First-principles data

Within transition-state theory on r2SCAN+rVV10, the reaction NH2* + H* → NH3(g) (recombinative desorption) at two neighbouring top atoms (Al-NH2 and Al-H) on otherwise H-covered AlN(0001) (H on three top atoms in four, 1.00 nm² cell) (remark: this method missed its lab check on barriers; the path was followed in a higher electronic state; the products lie above the transition state; the surface rearranged as it relaxed) is found to have a decimal log of the per-second rate constant for surmounting the reaction barrier at 1100 °C of 4.6, a decimal log of the per-second rate constant for surmounting the reaction barrier at 1350 °C of 6.0 and a decimal log of the per-second rate constant for surmounting the reaction barrier at 1600 °C of 7.1.

Within transition-state theory on HSE06-D3(BJ)//r2SCAN+rVV10, the reaction O-Hf(NMe2)3* + H2O → O-Hf(NMe2)2(OH)* + HNMe2 (co-reactant's ligand exchange; following O-H* + Hf(NMe2)4 → O-Hf(NMe2)3* + HNMe2; the grafted Hf is bonded to one O and one OH of the surface) on amorphous HfO2 with 6.7 OH/nm² (1.19 nm² cell) (remark: r2SCAN+rVV10 missed its lab check on barriers; a barrierless path may exist; one patch of a glass that a learned potential made; the barrier may be largely the molecule's release from another site) is found to have a log10(k/s⁻¹) from the adsorbed state at 100 °C of 10.9, a log10(k/s⁻¹) from the adsorbed state at 200 °C of 11.3, a log10(k/s⁻¹) from the adsorbed state at 300 °C of 11.5 and a log10(k/s⁻¹) from the adsorbed state at 400 °C of 11.7.

The reaction CH3(g) + H* → CH4(g) (abstraction by a radical) at a surface N adatom on H-terminated GaN(0001)-(2×2) with N adatoms (1.05 nm² cell) was studied in transition-state theory on RPBE//r2SCAN+rVV10 (remark: r2SCAN+rVV10 missed its lab check on barriers; a higher saddle may lie on the way; an electron probably moves on adsorption; the barrier may be largely the molecule's release from another site; the surface has already gained unpaired spins), where its log10(k/s⁻¹) from the adsorbed state at 700 °C equals 9.9 and its log10(k/s⁻¹) from the adsorbed state at 900 °C equals 10.6.

The etch step (*Ge)(*GeH)(*Si)SiF + HF(g) + H2O(g) → (*Ge)(*GeH)SiF2 + *SiH + H2O(g) (HF breaking the Si-Si back bond, with H2O as the proton's relay) on (100) surface of Si0.5Ge0.5 in the 2×1 reconstruction with one H at each end of every dimer (at the Si that starts bonded to F at 1.61, Si at 2.36, Ge at 2.40 and Ge at 2.46 Å, whose 2.36 Å bond breaks, 1.22 nm² cell) was studied in transition-state theory on HSE06-D3(BJ)//r2SCAN+rVV10 (remark: r2SCAN+rVV10 missed its lab check on barriers; one random arrangement of the alloy), where its log10(k/s⁻¹) for barrier crossing from the adsorbed state at 25 °C equals -9.4, its log10(k/s⁻¹) for barrier crossing from the adsorbed state at 250 °C equals -0.7 and its log10(k/s⁻¹) for barrier crossing from the adsorbed state at 600 °C equals 3.9.

Within transition-state theory on RPBE//r2SCAN+rVV10, the reaction H* + H* → H2(g) (recombinative desorption) at two bonded surface atoms (Si-H and Si-H) on H-covered Si(110) (1.25 nm² cell) (remark: r2SCAN+rVV10 missed its lab check on barriers) is found to have a log10 of k in 1/s for the activated step at a temperature of 400 °C of -6.3, a log10 of k in 1/s for the activated step at a temperature of 600 °C of -1.7, a log10 of k in 1/s for the activated step at a temperature of 800 °C of 1.1 and a log10 of k in 1/s for the activated step at a temperature of 1000 °C of 3.1.

Within transition-state theory on r2SCAN+rVV10, the etch step *PtO + *O → PtO2(g) (the Pt is an adatom, and takes O from the terrace) on Pt(111) whose terrace holds 0.9 O atoms per nm² (1.07 nm² cell) (remark: not checked against measurements; its electronic state is in doubt; the products lie above the transition state) is found to have a log10 of the rate constant of the barrier-crossing step at 25 °C, with k in s⁻¹ of 1.0, a log10 of the rate constant of the barrier-crossing step at 250 °C, with k in s⁻¹ of 6.4 and a log10 of the rate constant of the barrier-crossing step at 600 °C, with k in s⁻¹ of 9.2.

The reaction B-O-H* + HfCl4 → B-O-HfCl3* + HCl (next cycle's ligand exchange; following O-H* + BCl3 → O-BCl2* + HCl and then O-BCl2* + H2O → O-BCl(OH)* + HCl and then O-BCl(OH)* + H2O → O-B(OH)2* + HCl; the grafted B is bonded to one O of the surface) on alpha-cristobalite SiO2 (101) surface, single silanol coverage 4.9 /nm² (1.63 nm² cell) was studied in transition-state theory on rev-vdW-DF2//r2SCAN+rVV10 (remark: r2SCAN+rVV10 missed its lab check on barriers; the products lie above the transition state), where its log10(k/s⁻¹) from the adsorbed state at 400 °C equals 9.4.

Within transition-state theory on RPBE//r2SCAN+rVV10, the reaction O-H* + AlMe2Cl → O-AlMeCl* + CH4 (first ligand exchange) on (0001)-oriented α-Al2O3 with a hydroxylated surface, 15.3 bridge-bonded OH per nm² (1.37 nm² cell) (remark: r2SCAN+rVV10 missed its lab check on barriers) is found to have a log10(k/s⁻¹) from the adsorbed state at 100 °C of 4.4, a log10(k/s⁻¹) from the adsorbed state at 200 °C of 6.1, a log10(k/s⁻¹) from the adsorbed state at 300 °C of 7.3 and a log10(k/s⁻¹) from the adsorbed state at 400 °C of 8.1.

The reaction Si2H5* → SiH* + SiH4(g) (elimination from an adsorbed fragment; the group's SiH3 leaves with one of its own H atoms) at two bonded surface atoms (Ge-Si2H5 and Ge-H) on H-covered Ge(110) surface, apart from the reacting sites (1.36 nm² cell) was studied in transition-state theory on RPBE//r2SCAN+rVV10 (remark: not checked against measurements; the products lie above the transition state), where its log10 of k in 1/s for the activated step at a temperature of 300 °C equals -0.8, its log10 of k in 1/s for the activated step at a temperature of 400 °C equals 1.3 and its log10 of k in 1/s for the activated step at a temperature of 500 °C equals 2.8.

The reaction CH3* + H* → CH4(g) (recombinative desorption) at two bonded surface atoms (Ge-CH3 and Sn-H) on otherwise H-covered Ge(110) (1.36 nm² cell) was studied in transition-state theory on HSE06-D3(BJ)//r2SCAN+rVV10 with a CCSD(T) cluster correction (remark: r2SCAN+rVV10 missed its lab check on barriers; a higher saddle may lie on the way; the surface rearranged as it relaxed), where its log10 of k in 1/s for the activated step at a temperature of 300 °C equals -6.8, its log10 of k in 1/s for the activated step at a temperature of 400 °C equals -3.7 and its log10 of k in 1/s for the activated step at a temperature of 500 °C equals -1.5.

The reaction O-H* + HfCp(NMe2)3 → O-Hf(C5H5)(NMe2)2* + HNMe2 (first ligand exchange) on hydroxylated monoclinic ZrO2(001), with 7.5 bridging OH per nm² (1.07 nm² cell) was studied in transition-state theory on HSE06-D3(BJ)//r2SCAN+rVV10 (remark: r2SCAN+rVV10 missed its lab check on barriers; crowded by its periodic images), where its log10(k/s⁻¹) from the adsorbed state at 100 °C equals 8.5, its log10(k/s⁻¹) from the adsorbed state at 200 °C equals 9.2, its log10(k/s⁻¹) from the adsorbed state at 300 °C equals 9.7 and its log10(k/s⁻¹) from the adsorbed state at 400 °C equals 10.0.

The reaction Si2H6(g) → Si2H5* + H* (dissociative adsorption) at the two atoms of one dimer (bare Si and bare Si) on clean (2×1)-reconstructed Si0.75Ge0.25(001) under −1.0% epitaxial strain, matched to Si (2.36 nm² cell) was studied in transition-state theory on HSE06-D3(BJ)//r2SCAN+rVV10 (remark: r2SCAN+rVV10 missed its lab check on barriers; one random arrangement of the alloy), where its log10(k/s⁻¹) from the adsorbed state at 1000 °C equals 10.8.

The reaction SiH2Cl2(g) → SiH2Cl* + Cl* (dissociative adsorption) at the two atoms of one dimer (bare Si and bare Si) on Si(001) 2×1 surface, H-terminated away from the reaction site, with one P atom immediately beneath the site (2.36 nm² cell) was studied in transition-state theory on rev-vdW-DF2//r2SCAN+rVV10 (remark: r2SCAN+rVV10 missed its lab check on barriers; a lower path may exist), where its log10(k/s⁻¹) from the adsorbed state at 800 °C equals 10.7.

Within transition-state theory on rev-vdW-DF2//r2SCAN+rVV10, the reaction N-Hf(C5H5)(NMe2)2* + NH3 + NH3 → N-Hf(C5H5)(NH2)(NMe2)* + HNMe2 + NH3 (co-reactant's ligand exchange; following N-H* + HfCp(NMe2)3 → N-Hf(C5H5)(NMe2)2* + HNMe2; the grafted Hf is bonded to one NH of the surface) on β-Si3N4(0001) with 6.0 surface NH2 and 6.0 surface NH species per square nanometre (1.50 nm² cell) (remark: r2SCAN+rVV10 missed its lab check on barriers) is found to have a log10(k/s⁻¹) from the adsorbed state at 100 °C of 0.1, a log10(k/s⁻¹) from the adsorbed state at 200 °C of 2.3, a log10(k/s⁻¹) from the adsorbed state at 300 °C of 3.7 and a log10(k/s⁻¹) from the adsorbed state at 400 °C of 4.6.

The reaction O-H* + MgCp2 → O-Mg(C5H5)* + CpH (first ligand exchange) on hydroxylated MgO(111) with 13.1 bridging OH groups nm⁻² (0.91 nm² cell) was studied in transition-state theory on HSE06-D3(BJ)//r2SCAN+rVV10 (remark: r2SCAN+rVV10 missed its lab check on barriers; a higher saddle may lie on the way; crowded by its periodic images), where its log10(k/s⁻¹) from the adsorbed state at 100 °C equals 0.9, its log10(k/s⁻¹) from the adsorbed state at 200 °C equals 3.5, its log10(k/s⁻¹) from the adsorbed state at 300 °C equals 5.1 and its log10(k/s⁻¹) from the adsorbed state at 400 °C equals 6.3.

Within transition-state theory on RPBE//r2SCAN+rVV10, the reaction Te (adatom) + Sb (top layer) → Te (top layer) + Sb (adatom) (an adatom's exchange into the top layer) on adsorbate-free GaSb(110) (1.58 nm² cell) (remark: not checked against measurements; a spin crossing wasn't calculated; a structure isn't fully relaxed; its electronic state is in doubt) is found to have a log10 k (s⁻¹) for barrier crossing starting from an intermediate, 400 °C of 5.8, a log10 k (s⁻¹) for barrier crossing starting from an intermediate, 550 °C of 7.0 and a log10 k (s⁻¹) for barrier crossing starting from an intermediate, 700 °C of 7.9.